DFT results

With WC, we obtain for manganese(II) selenide (I4̄m2, No. 119) (-2.4% biaxial strain in the (110) plane) a magnetic moment of 0.00 μB/atom.
With DFT-PBEsol, we obtain for CuNi (P6̄m2, No. 187) (remark: doubtful) a magnetic moment of 0.05 μB/atom.
Calculations on CaGd₄Pd₂Zn (I4/mcm, No. 140) with PBE+U yield a magnetic moment of 3.90 μB/atom.
With DFT-HSE06, we obtain for a sheet of FeBi2Se4 (+1.5% biaxial strain in its plane) a magnetic moment of 0.57 μB/atom.
Calculations on CrFe4B2Si (I4/mcm) (at 5 GPa) with DFT-r2SCAN yield a magnetic moment of 1.07 μB/atom.
With DFT-PBEsol, we obtain for copper(II) stannate (R3̄, No. 148) a magnetic moment of 0.20 μB/atom.
With DFT-PBEsol, we obtain for FeNbO₂Se₂ (P2/m, No. 10) (spins ferromagnetic) a magnetic moment of 0.55 μB/atom.
With DFT-PBEsol, we obtain for InScMn₂O₆ (P3̄m1, No. 164) (spins alternating (0001) planes) a magnetic moment of 0.00 μB/atom.
With revTPSS, we obtain for Ti₂Fe₃Ga (P6₃/mmc, No. 194) (remark: doubtful) a magnetic moment of 0.56 μB/atom.
With DFT-PBEsol, we obtain for Co₃NiCu (R3m, No. 160) (-1.6% uniaxial strain along [0001]) a magnetic moment of 1.10 μB/atom.
With DFT-r2SCAN, we obtain for MnCo₆Pt (P4/mmm, No. 123) (+0.75% biaxial strain in the (100) plane) a magnetic moment of 1.85 μB/atom.
Calculations on Fe₂Pt₃Pd₃ (P4mm, No. 99) with DFT-PBEsol yield a magnetic moment of 1.07 μB/atom.
Calculations on Rb₃CrSi₂O₇ (C2/c, No. 15) with DFT-r2SCAN yield a magnetic moment of 0.23 μB/atom.
Calculations on MnGa₂SiO₆ (P6̄m2, No. 187) with DFT-PBEsol yield a magnetic moment of 0.44 μB/atom.
Calculations on Ag2MnGeTe4 (I-42m) with DFT-PBEsol (remark: not the ground state) yield a magnetic moment of 0.59 μB/atom.
With PBE+U, we obtain for Ag₂Mn₂Si₂O₇ (Ama2, No. 40) a magnetic moment of 0.00 μB/atom.
Calculations on MnCoPdNi (Pmm2, No. 25) with DFT-PBE yield a magnetic moment of 1.55 μB/atom.
With DFT-PBEsol, we obtain for MnCoPt₂ (Pmmm, No. 47) (-2.4% uniaxial strain along [100]) a magnetic moment of 0.00 μB/atom.
With DFT (LDA), we obtain for MnCoPtNi (Pmmm, No. 47) (+1.5% biaxial strain in the (001) plane) a magnetic moment of 1.04 μB/atom.
Calculations on NbCr₃O₈ (Pm, No. 6) with DFT-PBE yield a magnetic moment of 0.58 μB/atom.
In experiments on CoPd (Fm-3m), the saturation moment per atom is 1.16 μB (extrapolated to 0 K and infinite field, magnetic induction). With DFT-PBEsol, we obtain for CoPd (Pmm2, No. 25) (spins alternating (010) planes) a magnetic moment of 0.05 μB/atom.
With DFT-r2SCAN, we obtain for SbFeO₃ (R3m, No. 160) (+1.5% uniaxial strain along [0001]) a magnetic moment of 0.00 μB/atom.
With DFT-PBEsol, we obtain for VNiSi (F4̄3m, No. 216) (on the lattice of TaNiSi) a magnetic moment of 0.32 μB/atom.
Calculations on MnPtNi6 (Fm-3m) (+1.2% biaxial strain in the (111) plane) with DFT-PBEsol yield a magnetic moment of 0.96 μB/atom.
With DFT-PBEsol, we obtain for Mn₂Ir₃Ni₃ (P4mm, No. 99) a magnetic moment of 0.78 μB/atom.
Calculations on FeNiB2 (I-4m2) (-4.5% biaxial strain in the (110) plane) with DFT-PBE yield a magnetic moment of 0.22 μB/atom.
Calculations on Mn2Au3Ni3 (P-4m2) (on the lattice of Mn2Pd3Ni3) with DFT-PBEsol yield a magnetic moment of 1.15 μB/atom.
Calculations on Co₂NiAl (I4/mmm, No. 139) (+2.25% shear strain between [100] and [001]) with DFT-PBEsol yield a magnetic moment of 0.69 μB/atom.
Calculations on an isolated sheet of FeBrCl with DFT-PBEsol yield a magnetic moment of 1.33 μB/atom.
Calculations on H₄CoO₂BrCl (Cm, No. 8) (spins alternating (010) planes) with DFT-PBE yield a magnetic moment of 0.00 μB/atom.
Calculations on FePtNi₆ (P4/mmm, No. 123) (+1% biaxial strain in the (110) plane) with rSCAN yield a magnetic moment of 0.95 μB/atom.
With DFT (LDA), we obtain for MnFe₂PdNi₈ (Pmmm, No. 47) a magnetic moment of 1.14 μB/atom.